Simulation summary

## F-43m SiC(110) on I-42d CuGaS2(110)
r2SCAN+rVV10 with HSE06 band edges results
hole barrier from SiC into CuGaS2: -0.366 eV
electron barrier from CuGaS2 into SiC: -0.326 eV

## monoclinic magnesium metavanadate (001)/rhombohedral alumina(01-12) junction
r2SCAN+rVV10 with HSE06 band edges results
hole barrier from MgV2O6 into Al2O3: -0.569 eV
electron barrier from Al2O3 into MgV2O6: -4.78 eV

## tetragonal bismuth oxybromide (001)/PbFCl-type NdSF(001) junction
r2SCAN+rVV10 with HSE06 band edges results
remark: 4f levels left out
hole barrier from BiOBr into NdSF: -1.44 eV
electron barrier from NdSF into BiOBr: -0.699 eV

## P63mc CdS(10-10) on F-43m AlAs(111)A
r2SCAN+rVV10 with HSE06 band edges results
hole barrier from CdS into AlAs: -1.15 eV
electron barrier from AlAs into CdS: -0.935 eV

## orthorhombic CsS(011)/hexagonal molybdenum ditelluride (0001) junction
r2SCAN+rVV10 with HSE06 band edges results
hole barrier from CsS into MoTe2: 0.517 eV
electron barrier from MoTe2 into CsS: 2.01 eV

## cubic rubidium selenide (111)/cubic silicon(111) junction, fit 2
r2SCAN+rVV10 with HSE06 band edges results
hole barrier from Rb2Se into Si: -0.888 eV
electron barrier from Si into Rb2Se: 0.627 eV

## orthorhombic AlGaN2(100) [wurtzite (11-20)]/monoclinic InGa3N4(010) [wurtzite (11-20)] junction
r2SCAN+rVV10 with HSE06 band edges results
hole barrier from AlGaN2 into InGa3N4: -0.794 eV
electron barrier from InGa3N4 into AlGaN2: 1.41 eV

## F-43m CdS(110) on Fm-3m BaTe(100)
r2SCAN+rVV10 with HSE06 band edges results
hole barrier from CdS into BaTe: -0.875 eV
electron barrier from BaTe into CdS: -0.809 eV